Computed values

## SrCd2As2 [P-3m1, no. 164]
r2SCAN results
E_f: -0.78 eV per atom

## ordered Ge0.5Si0.5O2 [P2_1, no. 4]
PBEsol results
E_f: -2.19 eV per atom

## ordered Zn0.5Hg0.5S [P3m1, no. 156]
Stillinger-Weber (force field) results
Hill shear modulus: 28.10 GPa
VRH-averaged elastic modulus E: 76.09 GPa
stiffness matrix element C11: 130.3 GPa
stiffness matrix element C12: 67.37 GPa
stiffness matrix element C13: 63.94 GPa
stiffness matrix element C33: 130.1 GPa

## InSbSeTe2, two-dimensional crystal, bilayer, one layer rotated by 180°, Te directly above Se
r2SCAN results
remark: doubtful
ionization energy: 5.56 eV